Computed values

When CdNi4Li (#216) is calculated with r²SCAN, the imaginary part of the interband dielectric function at 3 eV is 11 and the imaginary part of the interband dielectric function at 5 eV is 5.5.